Formula	Space group	Method	Result
Ca<sub>2</sub>EuI<sub>6</sub>	C2/m	r2SCAN+rVV10	first-neighbor distance r(Ca–I) 3.13 Å; first-neighbor distance r(Eu–I) 3.22 Å
Sc3RuGa3Sn2	P-62m	r2SCAN	first-neighbor distance r(Ru–Ga) 2.61 Å; first-neighbor distance r(Sc–Ru) 2.69 Å; first-neighbor distance r(Ga–Sn) 2.79 Å
CaRh<sub>2</sub>In<sub>2</sub>	P4/mbm	r2SCAN	first-neighbor distance r(Rh–In) 2.73 Å; first-neighbor distance r(Ca–In) 3.08 Å
C<sub>12</sub>H<sub>16</sub>N<sub>2</sub>	P2<sub>1</sub>/c	r2SCAN+rVV10	first-neighbor distance r(C–H) 1.08 Å; first-neighbor distance r(C–N) 1.15 Å; smallest carbon–carbon separation d<sub>min</sub> 1.46 Å
K2GaF5	C2/m	r2SCAN	first-neighbor distance r(Ga–F) 1.86 Å; first-neighbor distance r(K–F) 2.62 Å
La7SbS5	Cmcm	r2SCAN+rVV10	first-neighbor distance r(La–S) 2.86 Å; first-neighbor distance r(La–Sb) 3.20 Å
Mg16Al12Si	Cm	r2SCAN	first-neighbor distance r(Al–Si) 2.65 Å; smallest aluminum–aluminum separation d<sub>min</sub> 2.66 Å; first-neighbor distance r(Mg–Al) 2.83 Å; first-neighbor distance r(Mg–Si) 2.86 Å; smallest magnesium–magnesium separation d<sub>min</sub> 3.01 Å
Na<sub>9</sub>FeMo<sub>6</sub>O<sub>24</sub>	R-3	r2SCAN+U	first-neighbor distance r(Mo–O) 1.74 Å; first-neighbor distance r(Fe–O) 2.00 Å; first-neighbor distance r(Na–O) 2.30 Å